Simulation summary

| formula | system | method | remark | most stable charge state over the full E$_F$ range of the a-InGa$_3$Zn$_2$O$_8$ bandgap [e] |
|---|---|---|---|---|
| titanium on the gallium site near the interface of a-HfO$_2$ on a-InGa$_3$Zn$_2$O$_8$ | depth in a-InGa$_3$Zn$_2$O$_8$ = 3.0 Å, relative to interface 1 | HSE06 | one site in one model; shallow levels aren't counted | 1 |